{"compound": "ScCuBe4", "space_group": "Cmmm", "method": "r²SCAN", "volume [Å³ per atom]": 11.0}